Computed values

Compound; Space group; Functional; Total magnetic moment per atom [μ_B/atom]; measured
ilmenite CoMnO3; -; PBE+U; 0.00; saturation moment per atom 0.144 μB (ilmenite, extrapolated to 0 K and infinite field)
TlTaF6; Fm-3m; r2SCAN0; 0.00; -
Hf5Ir11Pd2Pt2; P4/mmm, tetragonal; r2SCAN; 0.00; -
InSI; P3m1, trigonal; rev-vdW-DF2; 0.00; -